First-principles data

| Crystal | Symmetry | Case | Method | Remark | Adsorption energy of H2O on a metal or metalloid ion less that of NH3 [eV] |
|---|---|---|---|---|---|
| VHfO₄ | C2/m, no. 12 | (010) face, on: cation | r²SCAN | with the H2O split | -0.11 |
| CaNiSi2O6 | C2/c | (110) surface | r²SCAN+U | with the H2O and NH3 split | -0.76 |
| Sc₂Ba₂O₅ | Ima2, no. 46 | (110) face, on: cation | r²SCAN | with the H2O and NH3 split | -0.91 |
| pyrochlore Mn₂Y₂O₇ | - | (211) face | r²SCAN | with the H2O and NH3 split | -0.85 |
| orthorhombic yttrium cobaltite | - | (112) face, on: cation | r²SCAN+U | with the H2O and NH3 split | -0.73 |
| BeNd₂SrO₅ | Pna2₁, no. 33 | (210) face | r²SCAN | with the H2O and NH3 split | -0.89 |
| rocksalt barium oxide | Fm3̄m, no. 225 | (100) face, on: cation | r²SCAN | with the H2O and NH3 split | -0.90 |